HSE06 gives KAcMnWO6 (Pc, no. 7) a calculated band gap E_g of 3.27 eV. r2SCAN gives NiSi (Pmmn, no. 59) a v_F (rms) of 6.61 10⁵ m/s, a plasma frequency along the a axis of 4.92 eV, an unscreened plasma frequency along b of 4.79 eV and a c-axis plasma frequency of 5.40 eV.